Simulation summary

[HISS] beta-gallium sesquioxide, Ga interstitial (Ga_i), total magnetic moment 1 μB for q = +2 and 0 μB for q = +1 (remark: one charge is never the lowest (negative U); this method missed its lab check): transition level above valence band (+2/+1) = 4.24 eV, transition level below conduction band (+2/+1) = 1.15 eV
[r2SCAN] O at an interstitial site in amorphous In-Zn oxide (In:Zn = 1:5 at. ratio), mean over sites, Fermi level at the conduction band minimum, against ½O2 (remark: a learned potential made the glass; not checked against measurements, and a related check on crystals missed): formation energy (charge 0) = 0.63 eV, formation energy (charge -2) = -0.45 eV
[harmonic transition-state theory on r²SCAN+rVV10//rev-vdW-DF2] the reaction CH3NHCH* → CH3NHC* + H* on Ru(10-11) (remark: the same calculation in rev-vdW-DF2 missed its lab check on barriers): log10 of the forward rate constant in s⁻¹ (200 °C) = 11.4, log10 of the forward rate constant in s⁻¹ (300 °C) = 11.8, log10 of the forward rate constant in s⁻¹ (400 °C) = 12.1, log10 of the backward rate constant in s⁻¹ (300 °C, per site at unit coverages) = 3.6
[r²SCAN+rVV10] a shorted capacitor of tetragonal (P4mm) BaTiO3 (001) between Ir(001) electrodes, 17 cation planes thick, ending in BaO, fcc Ir strained to fit the film, abrupt single-domain model, at the interface that the polarization points toward (remark: not checked against measurements): areal density of contacts from the film's Ba to the electrode's Ir = 31.8 per nm², shortest length of contacts from the film's Ba to the electrode's Ir = 3.25 Å, mean length of contacts from the film's Ba to the electrode's Ir = 4.06 Å